Relaxed structures from a DFT study of Ru (P63/mmc); in biaxial tension in (11-20)

They can include metastable forms, forms that only their symmetry keeps from distorting, and reference structures, such as a clean host or a free molecule. Many lattices were held, and may come from another functional.

The crystal (Ru), relaxed in r2SCAN with its biaxial tensile strain held at 0.8% and its other strains free:
{"group": "Cmcm", "cell": {"a": 2.691, "b": 4.721, "c": 4.294}, "sites": [["Ru", "4c", 0, 0.3338, 0.25]]}

The crystal (Ru), relaxed in r2SCAN with its biaxial tensile strain held at 2% and its other strains free:
{"group": "Cmcm", "cell": {"a": 2.673, "b": 4.777, "c": 4.346}, "sites": [["Ru", "4c", 0, 0.1656, 0.25]]}

The crystal (Ru), relaxed in r2SCAN with its biaxial tensile strain held at 4% and its other strains free:
{"group": "Cmcm", "cell": {"a": 2.647, "b": 4.871, "c": 4.431}, "sites": [["Ru", "4c", 0, 0.3351, 0.25]]}

The crystal (Ru), relaxed in r2SCAN with its biaxial tensile strain held at 6% and its other strains free:
{"group": "Cmcm", "cell": {"a": 2.623, "b": 4.965, "c": 4.516}, "sites": [["Ru", "4c", 0, 0.1643, 0.75]]}

The crystal (Ru), relaxed in r2SCAN with its biaxial tensile strain held at 8% and its other strains free:
{"group": "Cmcm", "cell": {"a": 2.601, "b": 5.058, "c": 4.601}, "sites": [["Ru", "4c", 0, 0.336, 0.25]]}

The crystal (Ru), relaxed in r2SCAN with its biaxial tensile strain held at 10% and its other strains free:
{"group": "Cmcm", "cell": {"a": 2.579, "b": 5.152, "c": 4.686}, "sites": [["Ru", "4c", 0, 0.3362, 0.25]]}

The crystal (Ru), relaxed in r2SCAN with its biaxial tensile strain held at 12% and its other strains free:
{"group": "Cmcm", "cell": {"a": 2.555, "b": 5.246, "c": 4.772}, "sites": [["Ru", "4c", 0, 0.1635, 0.75]]}

The crystal (Ru), relaxed in r2SCAN with its biaxial tensile strain held at 16% and its other strains free:
{"group": "Cmcm", "cell": {"a": 2.45, "b": 5.433, "c": 4.942}, "sites": [["Ru", "4c", 0, 0.358, 0.25]]}

The crystal (Ru), relaxed in r2SCAN with its biaxial tensile strain held at 15% and its other strains free:
{"group": "Cmcm", "cell": {"a": 2.509, "b": 5.386, "c": 4.899}, "sites": [["Ru", "4c", 0, 0.1617, 0.25]]}

The crystal (Ru), relaxed in r2SCAN with its biaxial tensile strain held at 14% and its other strains free:
{"group": "Cmcm", "cell": {"a": 2.525, "b": 5.34, "c": 4.857}, "sites": [["Ru", "4c", 0, 0.1621, 0.25]]}

The crystal (Ru), relaxed in PBEsol with its biaxial tensile strain held at 0.8% and its other strains free:
{"group": "Cmcm", "cell": {"a": 2.679, "b": 4.7, "c": 4.281}, "sites": [["Ru", "4c", 0, 0.1662, 0.75]]}

The crystal (Ru), relaxed in PBEsol with its biaxial tensile strain held at 2% and its other strains free:
{"group": "Cmcm", "cell": {"a": 2.661, "b": 4.756, "c": 4.332}, "sites": [["Ru", "4c", 0, 0.1656, 0.25]]}

The crystal (Ru), relaxed in PBEsol with its biaxial tensile strain held at 4% and its other strains free:
{"group": "Cmcm", "cell": {"a": 2.635, "b": 4.849, "c": 4.417}, "sites": [["Ru", "4c", 0, 0.1648, 0.75]]}

The crystal (Ru), relaxed in PBEsol with its biaxial tensile strain held at 6% and its other strains free:
{"group": "Cmcm", "cell": {"a": 2.612, "b": 4.942, "c": 4.502}, "sites": [["Ru", "4c", 0, 0.1642, 0.75]]}

The crystal (Ru), relaxed in PBEsol with its biaxial tensile strain held at 8% and its other strains free:
{"group": "Cmcm", "cell": {"a": 2.591, "b": 5.035, "c": 4.587}, "sites": [["Ru", "4c", 0, 0.1638, 0.75]]}

The crystal (Ru), relaxed in PBEsol with its biaxial tensile strain held at 10% and its other strains free:
{"group": "Cmcm", "cell": {"a": 2.57, "b": 5.129, "c": 4.672}, "sites": [["Ru", "4c", 0, 0.1635, 0.75]]}

The crystal (Ru), relaxed in PBEsol with its biaxial tensile strain held at 12% and its other strains free:
{"group": "Cmcm", "cell": {"a": 2.548, "b": 5.222, "c": 4.757}, "sites": [["Ru", "4c", 0, 0.1632, 0.25]]}

The crystal (Ru), relaxed in PBEsol with its biaxial tensile strain held at 16% and its other strains free:
{"group": "Cmcm", "cell": {"a": 2.459, "b": 5.408, "c": 4.927}, "sites": [["Ru", "4c", 0, 0.1473, 0.75]]}

The crystal (Ru), relaxed in PBEsol with its biaxial tensile strain held at 15% and its other strains free:
{"group": "Cmcm", "cell": {"a": 2.502, "b": 5.362, "c": 4.884}, "sites": [["Ru", "4c", 0, 0.1606, 0.75]]}

The crystal (Ru), relaxed in PBEsol with its biaxial tensile strain held at 14% and its other strains free:
{"group": "Cmcm", "cell": {"a": 2.518, "b": 5.315, "c": 4.842}, "sites": [["Ru", "4c", 0, 0.1612, 0.75]]}

The crystal (Ru), relaxed in RPBE with its biaxial tensile strain held at 0.8% and its other strains free:
{"group": "Cmcm", "cell": {"a": 2.722, "b": 4.775, "c": 4.346}, "sites": [["Ru", "4c", 0, 0.3338, 0.25]]}

The crystal (Ru), relaxed in RPBE with its biaxial tensile strain held at 2% and its other strains free:
{"group": "Cmcm", "cell": {"a": 2.705, "b": 4.832, "c": 4.397}, "sites": [["Ru", "4c", 0, 0.1657, 0.75]]}

The crystal (Ru), relaxed in RPBE with its biaxial tensile strain held at 4% and its other strains free:
{"group": "Cmcm", "cell": {"a": 2.679, "b": 4.927, "c": 4.484}, "sites": [["Ru", "4c", 0, 0.335, 0.75]]}

The crystal (Ru), relaxed in RPBE with its biaxial tensile strain held at 6% and its other strains free:
{"group": "Cmcm", "cell": {"a": 2.657, "b": 5.021, "c": 4.57}, "sites": [["Ru", "4c", 0, 0.3355, 0.75]]}

The crystal (Ru), relaxed in RPBE with its biaxial tensile strain held at 8% and its other strains free:
{"group": "Cmcm", "cell": {"a": 2.636, "b": 5.116, "c": 4.656}, "sites": [["Ru", "4c", 0, 0.3358, 0.25]]}

The crystal (Ru), relaxed in RPBE with its biaxial tensile strain held at 10% and its other strains free:
{"group": "Cmcm", "cell": {"a": 2.615, "b": 5.211, "c": 4.742}, "sites": [["Ru", "4c", 0, 0.1641, 0.75]]}

The crystal (Ru), relaxed in RPBE with its biaxial tensile strain held at 12% and its other strains free:
{"group": "Cmcm", "cell": {"a": 2.594, "b": 5.306, "c": 4.829}, "sites": [["Ru", "4c", 0, 0.336, 0.25]]}

The crystal (Ru), relaxed in RPBE with its biaxial tensile strain held at 16% and its other strains free:
{"group": "Cmcm", "cell": {"a": 2.505, "b": 5.495, "c": 5.001}, "sites": [["Ru", "4c", 0, 0.1496, 0.75]]}

The crystal (Ru), relaxed in RPBE with its biaxial tensile strain held at 15% and its other strains free:
{"group": "Cmcm", "cell": {"a": 2.549, "b": 5.448, "c": 4.958}, "sites": [["Ru", "4c", 0, 0.1626, 0.75]]}

The crystal (Ru), relaxed in RPBE with its biaxial tensile strain held at 14% and its other strains free:
{"group": "Cmcm", "cell": {"a": 2.564, "b": 5.4, "c": 4.915}, "sites": [["Ru", "4c", 0, 0.1626, 0.75]]}
